Simulation summary

At the r2SCAN level, SrFeCoP2 (I-4m2) shows a volume of 16.3 Å³ per atom.